Simulation summary

PBEsol ΔSCF on r²SCAN+rVV10 geometries gives a surface As atom (bonded to H and 3 In; 0.4 Å below the adsorbate-free surface's top heavy atom) beside the adsorbed product of the step NH3 → NH2* + H* (NH3 dissociates at a bond to H) on clean (110) surface of InAs (surface coverage 0.64 nm⁻²) (remark: its lab check passed, but had no case like this; its calibration, in a metal, may not carry over; the product may have lower forms) an E<sub>B</sub>(As 3d5/2) (adsorbate-free surface E<sub>vac</sub> = 0, calibrated to one experimental line) of 45.96 eV.

HSE06 ΔSCF on r²SCAN geometries gives the complex formed by silicon at the hafnium position and tantalum at the hafnium position in monoclinic HfO<sub>2</sub> (charge -1, atom: Si with 3 O at 1.75 to 1.81 Å, part of the defect) (remark: such values missed their lab check; the frozen core may make Si's shifts 10 to 20% too large) a ΔE<sub>B</sub>(Si 2p) relative to Si_Hf (q = 0) of -3.32 eV.